DFT results

According to r2SCAN molecular dynamics, the recoil ejection of NH3 from the surface of non-crystalline Si3N4 with NH2 and NH, rearranged, then with added HCl at an areal density of 3.4 nm⁻² (kick along the outward normal to the group NH3 as a whole, which has 1 N-Si bond to the surface and whose N lies 2.00 Å below the highest atom, 1.16 nm² cell at 0 K, one trajectory after a recoil of 4.206 eV) (remark: may be off, as the trajectory didn't conserve energy well; a learned potential made the glass) has an attractive force drawing NH3 back to the surface after 125.02 fs of 0.08 eV/Å.